First-principles data

ordered Mg₃Si₁.₅Ge₀.₅ (Amm2) by PET-OMAD-S (machine-learned potential) => VRH shear modulus G 26.95 GPa, isotropic Young's modulus in the Voigt–Reuss–Hill (VRH) scheme 69.90 GPa, maximum zone-centre phonon frequency ω_max of the modelled cell 380.9 1/cm, mixing energy relative to Mg₃Si₂ and Mg₃Ge₂ in the P4/mbm structure 2.068 meV atom⁻¹, ν_H 0.297, longitudinal wave velocity of the polycrystalline aggregate 5.958 km s⁻¹
scandium zinc cadmium silicide Sc₆Zn₄CdSi (Cmmm) by MACE-MPA-0 (machine-learned potential) => VRH shear modulus G 34.78 GPa, isotropic Young's modulus in the Voigt–Reuss–Hill (VRH) scheme 88.40 GPa, maximum zone-centre phonon frequency ω_max of the modelled cell 267.4 1/cm, mixing energy relative to Sc₆Zn₅Si and Sc₆Cd₅Si in the Cmmm structure 11.92 meV atom⁻¹, ν_H 0.271, longitudinal wave velocity of the polycrystalline aggregate 4.754 km s⁻¹